According to r2SCAN+rVV10, a neutral vacant palladium site (site 2 of 5) in tetragonal CrPd14Te [No. 123] (32-atom cell, from the pure elements) has a defect formation enthalpy ΔHf of 1.4 eV. At the r2SCAN meta-GGA level, a neutral Sc vacancy (next to 2 Ir) in Sc2IrPtIn4 [Amm2] (24-atom cell, from the pure elements) shows a defect formation enthalpy ΔHf of 2.7 eV. At the PET-OMAD-S (machine-learned potential) level, a neutral vacant lutetium site in tetragonal Cs2Lu2Bi2S [No. 139] (35-atom cell, from the pure elements) shows a defect formation enthalpy ΔHf of 3.1 eV. At the r2SCAN+rVV10 level, a neutral vacant nickel site (next to 2 Au and 6 Sn) in trigonal Ni3Au2CuSn6 [No. 164] (36-atom cell, from the pure elements) shows a defect formation enthalpy ΔHf of 0.6 eV.